Computed values

Q: What does DFT (PBEsol) give for a neutral Th-on-Ru antisite defect in ThRu2 (No. 141) ((001) biaxial strain ε = +1%, 24-atom cell, Th-rich limit)?
A: The defect formation enthalpy ΔHf is 0.30 eV.